First-principles data

Within harmonic transition-state theory on RPBE//rev-vdW-DF2, breakdown of Ti(NH3)I3 already adsorbed on N/Ti-terminated TiN(100) into TiI3* and NH3* (remark: the saddle has no imaginary mode on a rigid slab) is found to have a log10 of the forward rate constant in s⁻¹ (200 °C) of 8.5, a log10 of the forward rate constant in s⁻¹ (300 °C) of 9.2 and a log10 of the forward rate constant in s⁻¹ (400 °C) of 9.7.
Within r²SCAN, the coherent twin boundary on (111) in carbon (C) [#227] (εzz = −3% (z ∥ plane normal), enthalpy at the corresponding fixed σzz, repeat distance 36 Å) (remark: not checked against measurements; a shift away from the gap comes only from the repetition) is found to have a calculated band gap narrowing of -0.047 eV, a valence band edge relative to the perfect crystal's of -0.016 eV and a conduction band edge relative to the perfect crystal's of 0.031 eV.
gas-phase Mn(CO)₄ fragmentation yielding Mn(CO)₃ and CO was studied in ωB97M-V//ωB97X-D3(BJ) (remark: not checked against measurements; a ground state's spin is unsure), where its bond dissociation energy at 0 K equals 1.04 eV.
The band of the wag of BH2 bonded to Si (one mode per cell) at the reacting site after the step BH3(g) → BH2* + H* (at the two atoms of one dimer (bare Si and bare Si)) on clean Si(001)-(2×1) surface (2.4 nm² surface cell) was studied in r2SCAN+rVV10 (remark: not checked against measurements; this method's intensities are noisy on Si and Ge, and weak ones by twofold or more; the product may have lower forms), where its infrared intensity (per cell, field normal to the surface) equals 6.0 km/mol.
MoO(OH)Br₂ surface species on an MoSi₂(112) slab (tetragonal, Si-terminated) was studied in optB88-vdW//rev-vdW-DF2 (remark: the same calculation in rev-vdW-DF2 missed its lab check; the surface itself rearranges), where its formation energy (against Mo(s), HBr(g), H2O(g) and H2(g)) equals -4.30 eV.
Within harmonic transition-state theory on RPBE//rev-vdW-DF2, Ir(C₂H₄)(acac)* → Ir(C₂H₄)* + acac* on Ir(111) (acac: acetylacetonate) (remark: no saddle, and the path may rise further) is found to have a log10 of the forward rate constant in s⁻¹ (200 °C) of 13.0, a log10 of the forward rate constant in s⁻¹ (300 °C) of 13.1, a log10 of the forward rate constant in s⁻¹ (400 °C) of 13.1 and a log10 of the backward rate constant in s⁻¹ (300 °C, per site at unit coverages) of 10.9.
acetylacetone (Hacac) adsorbed on the Ru(101̄5) surface (Hacac: acetylacetone (enol)) was studied in detailed balance with unit sticking on RPBE//rev-vdW-DF2 (remark: the same calculation in rev-vdW-DF2 missed its lab check on binding energies), where its log10 of the desorption rate constant in s⁻¹ (200 °C) equals 10.6, its log10 of the desorption rate constant in s⁻¹ (300 °C) equals 11.9 and its log10 of the desorption rate constant in s⁻¹ (400 °C) equals 12.9.
Within ωB97M-V//ωB97X-D3(BJ), the gas-phase ligand exchange Hf(N(CH3)2)4 + BH3 → HfH(N(CH3)2)3 + BH2N(CH3)2 (remark: not checked against measurements) is found to have a reaction enthalpy at 298 K of -75.9 kJ/mol, a Gibbs energy of reaction at 100 °C and 1 bar of -78.1 kJ/mol, a Gibbs energy of reaction at 200 °C and 1 bar of -79.9 kJ/mol, a Gibbs energy of reaction at 300 °C and 1 bar of -81.9 kJ/mol and a Gibbs energy of reaction at 400 °C and 1 bar of -84.0 kJ/mol.
Within PBEsol ΔSCF on r2SCAN+rVV10 geometries, a C atom (in C4H10Ga; bonded to 3 H and C; one of 2 alike) of reacted GaEt3 (split into C4H10Ga (on Co) and C2H5 (on Co)) on clean Co(0001) (coverage 1.19 × 10¹⁴ cm⁻²) (remark: its lab check passed, but had no case like this; other products may be lower) is found to have a core-level C 1s binding energy (from the Fermi level, calibrated to one measured line) of 284.35 eV.
Within r2SCAN+rVV10 with HSE06 band edges, Y_{In} in ZB indium monophosphide is found to have an only stable charge of 0.00 e.
Within HSE, substitutional N on the O site in amorphous In-Ga-O (In:Ga = 1:1) (at an O position whose bonds measured 1.88 and 1.90 Å to Ga and 2.18 Å to In before the defect was introduced) (remark: a learned potential made the glass; not checked against measurements, and a related check on crystals missed; a single hole may be bound too weakly; one site in one model; may include the glass's own relaxation) is found to have a transition level below conduction band (+1/0) of 0.21 eV, a transition level below conduction band (0/-1) of 1.10 eV, a transition level above valence band (+1/0) of 2.38 eV and a transition level above valence band (0/-1) of 1.49 eV.
The reaction O-H* + AlMe3 → O-AlMe2* + CH4 (AlMe3 = trimethylaluminium) at a full inhibitor layer of aniline (bound by aniline + OH* → C6H6N* + H2O; 4.5 per nm²), less one molecule per cell, on amorphous Al₂O₃ surface with an OH density of 7.2 nm⁻² (1.11 nm² periodic slab, gas held at 10 Pa) was studied in transition-state theory on ωB97M-V//r2SCAN+rVV10 (remark: not checked against measurements; one patch of a glass that a learned potential made; the slab has a lower form; with estimated vibrations), where its log10 of the net rate per site in s⁻¹, ignoring competing reactions (150 °C) equals -4.9, its log10 of the net rate per site in s⁻¹, ignoring competing reactions (250 °C) equals -4.0 and its log10 of the net rate per site in s⁻¹, ignoring competing reactions (350 °C) equals -3.8.
A Hf atom (in C6H20HfN3O3Sn; bonded to 2 O and 3 N) of the adsorbed product of the step Sn-O-H* + Hf(NMe2)4 → Sn-O-Hf(NMe2)3* + HNMe2 (earlier: SnCl4 binds at O-H and loses Cl as HCl, then H2O replaces the grafted group's Cl with OH, releasing HCl (three times)) on α-cristobalite SiO2(101) with 4.9 single silanols per nm² (coverage 0.61 per nm²) was studied in r2SCAN ΔSCF on r2SCAN+rVV10 geometries (remark: not checked against measurements; the product may have lower forms; less sure for a transition metal in a compound), where its core-level Hf 4f7/2 binding-energy shift (relative to Hf bonded to 4 N in gaseous Hf(NMe2)4) equals 1.38 eV, its initial-state part of the Hf 4f7/2 shift (relative to Hf bonded to 4 N in gaseous Hf(NMe2)4) equals 1.77 eV and its final-state (screening) part of the Hf 4f7/2 shift (relative to Hf bonded to 4 N in gaseous Hf(NMe2)4) equals -0.39 eV.
Within RPBE//rev-vdW-DF2, the CH₃C(CH₃)C(CH₃)CH₃* → CH₃C(CH₂)C(CH₃)CH₃* + H* step on ruthenium/silicon-terminated CsCl-type RuSi(110) (remark: the reactant is unbound in this method, so this means little) is found to have an activation barrier from the adsorbed reactant of 0.96 eV.
MoO₂Cl₂(ads) on H-precovered Mo(110) with an H areal density of 5.3 × 10^14 cm⁻² (supercell area of 1.12 nm²) was studied in rev-vdW-DF2 (remark: it may split as it lands), where its shortest bond from adsorbate Mo to surface Mo equals 2.29 Å, its shortest bond from adsorbate Cl to surface Mo equals 2.58 Å, its shortest bond from adsorbate O to surface Mo equals 2.06 Å, its longest Mo-Cl bond length within the adsorbate equals 2.60 Å and its longest Mo-O bond length within the adsorbate equals 2.14 Å.
Within optB88-vdW//rev-vdW-DF2, the reaction Cu(acac)2* → Cu(acac)* + acac* on Al-terminated θ-CuAl2(001) precovered with 10.9 O per nm² (1.83 nm² cell, acac: acetylacetonate) (remark: the same calculation in rev-vdW-DF2 missed its lab check on clean surfaces' barriers; the surface itself rearranges; a bond is so stretched that an adsorbate may be little more than its pieces; the layer rearranges into a higher form than its reference, and a lower one may exist; an adsorbed state may be short-lived; the layer has a lower arrangement that the search missed; counts from the reactant's rearranged layer; the top may be too high, as its layer is in a higher form than the reactant's; only an estimate, as no saddle converged; further bonds break past the saddle; the top lies below the separated reactants or products) is found to have a reverse activation barrier from the separately adsorbed products of 2.39 eV.
Within r2SCAN+rVV10, one K atom on free-standing monolayer 1H-WSe2 with O in place of one Se of the upper face (where it lands from below) (remark: the spin state depends on the k-mesh) is found to have a Hirshfeld moment of K of 0.00 μB and a net spin moment of 1 μB.
Within harmonic transition-state theory on RPBE//rev-vdW-DF2, the reaction cyclo[CH(SiH)CHCHCHCH]* → (Cp)* + SiH* on Ni/Si-terminated NiSi(010) (axes b < a < c) is found to have a log10 of the forward rate constant in s⁻¹ (200 °C) of 7.5, a log10 of the forward rate constant in s⁻¹ (300 °C) of 8.6, a log10 of the forward rate constant in s⁻¹ (400 °C) of 9.4 and a log10 of the backward rate constant in s⁻¹ (300 °C, per site at unit coverages) of 5.5.
gaseous Fe(chd)(CO)2⁺ (doublet, cation of: dicarbonyl(1,3-cyclohexadiene)iron) was studied in PBE0-D3(BJ)//ωB97X-D3(BJ), where its electronic energy of the quartet relative to the doublet equals 0.31 eV.
Within r2SCAN+rVV10, Pca2₁ HfO₂ with 6.25% Ba on cation sites, compensated by vacancies on 3.12% of O sites ((001) layer biaxially strained by +2%, one Hf₃₀Ba₂O₆₂ quasirandom cell, no configurational averaging) is found to have an effective coordination number of Ba of 6.9, a mean bond length of Ba of 2.621 Å, an effective coordination number of Hf of 6.4, a mean bond length of Hf of 2.133 Å, an effective coordination number of O of 3.2 and a mean bond length of O of 2.135 Å.
gaseous SiCpF (name: (cyclopentadienyl)fluorosilicon) was studied in ωB97M-V//ωB97X-D3(BJ), where its ground-state spin multiplicity equals 1.
Within transition-state theory on HSE06-D3(BJ)//r2SCAN+rVV10, the reaction [C4H9S]* + Hf(NMe2)4 → NMe2* + [C4H9S]Hf(NMe2)3 (Hf(NMe2)4 = tetrakis(dimethylamido)hafnium) at a full inhibitor layer of butanethiol (bound by BuSH + OH* → C4H9S* + H2O; 5.7 per nm²) on wurtzite CoO(0001) with 5.7 bridging OH per nm² (a model of cobalt's native oxide) (1.40 nm² cell, gas at 10 Pa) (remark: not checked against measurements; from a constrained structure, not a true saddle; the final products' energy is unknown; with estimated vibrations) is found to have a log10 of the net rate per site in s⁻¹, ignoring competing reactions (150 °C) of -93.6, a log10 of the net rate per site in s⁻¹, ignoring competing reactions (250 °C) of -76.8 and a log10 of the net rate per site in s⁻¹, ignoring competing reactions (350 °C) of -65.3.
the gas-phase dissociation Ru(allyl)2(CO)2 → Ru(allyl)2(CO) + CO was studied in ωB97M-V//ωB97X-D3(BJ) (remark: not checked against measurements), where its bond dissociation energy at 0 K equals 1.52 eV.
Within PBE0-D3(BJ)//ωB97X-D3(BJ), the gas-phase ion-pair formation e⁻ + AlMe(OAc) → AlMe⁺ + OAc⁻ + e⁻ (remark: not checked against measurements) is found to have a thermochemical threshold energy at 0 K of 8.77 eV.